Calculated properties

## Si-H bond of SiH2(SiH3)-H, a model cluster for silicon, oxidized by aqueous peroxyacetic acid in the presence of HF, 3 further explicit waters, etchant at 1 mol/L, its parts already together, one-step oxidation
ωB97M-V/SMD//B3LYP-D4 results
remark: this method missed its lab check
E_el(reactant complex) − E_el(separated reactants): -16.6 kJ/mol
electronic energy of the transition state relative to the separated reactants (Si-O forms, H-O forms, Si-H breaks, O-O breaks and H transfer): 92.8 kJ/mol
electronic energy of the product complex relative to the isolated reactants: -444.2 kJ/mol

## aqueous cleavage of the Ge-H bond of Ge(GeH3)3-H (a cluster model of germanium) by F⁻ with NH4⁺, 3 further explicit waters, etchant at 1 mol/L, its parts already together, direct path with no adduct
ωB97M-V/SMD//B3LYP-D4 results
remark: this method missed its lab check
E_el(reactant complex) − E_el(separated reactants): -33.2 kJ/mol
electronic energy of the transition state relative to the separated reactants (Ge-F forms, Ge-H breaks and H transfer): 104.7 kJ/mol
electronic energy of the product complex relative to the isolated reactants: 20.6 kJ/mol

## the aqueous cleavage of the Si-Si bond of SiF2-Si on an edge of a ten-atom cage cut from silicon and capped with H, as on a (100) face (a cluster model of silicon) by HF with H3O⁺, 3 further explicit waters, etchant at 1 mol/L, its parts already together, associative path
ωB97M-V/SMD//B3LYP-D4 results
remark: this method missed its lab check
E_el(reactant complex) − E_el(separated reactants): -26.8 kJ/mol
E_elec rel. to isolated reactants (TS1, Si-F formation/H transfer): -22.7 kJ/mol
relative electronic energy of the first intermediate (adduct, separated reactants = 0): -36.1 kJ/mol
relative electronic energy of the second intermediate (bond cleaved, new group at the center, separated reactants set to zero): 17.6 kJ/mol
relative electronic energy of TS3 (transfer of 2 H, separated reactants = 0): 36.8 kJ/mol
electronic energy of the product complex relative to the isolated reactants: -137.5 kJ/mol

## the aqueous cleavage of the Si-Cl bond of Si(SiH3)3-Cl (a cluster model of silicon after a halogen's etch) by water, 4 further explicit waters, in pure water, associative path
ωB97M-V/SMD//B3LYP-D4 results
remark: this method missed its lab check
E_el(reactant complex) − E_el(separated reactants): -31.8 kJ/mol
ΔE‡_el (separated reactants → TS1, Si-O bond formation): -30.4 kJ/mol
ΔE_elec of the intermediate (adduct) vs. separated reactants: -40.2 kJ/mol
ΔE(TS2, Si–Cl cleavage + H transfer) vs. separated reactants: -32.5 kJ/mol
electronic energy of the product complex relative to the isolated reactants: -51.3 kJ/mol

## the aqueous cleavage of the Si-N bond of SiF3-NHBH2 (a cluster model of SiBN) by F⁻, 3 further explicit waters, etchant at 1 mol/L, associative path
ωB97M-V/SMD//B3LYP-D4 results
remark: this method missed its lab check
E_el(reactant complex) − E_el(separated reactants): -35.0 kJ/mol
relative electronic energy of the first intermediate (adduct, separated reactants = 0): -103.6 kJ/mol
E_el(TS2, Si–O forming) − E_el(separated reactants): -80.9 kJ/mol
electronic energy of the addition intermediate Int2 relative to the separated-reactant asymptote: -99.5 kJ/mol
apparent electronic barrier of the third transition state from the separated reactants, Si-N breaks and 3 H transfers: -29.8 kJ/mol
electronic energy of the product complex relative to the isolated reactants: -145.8 kJ/mol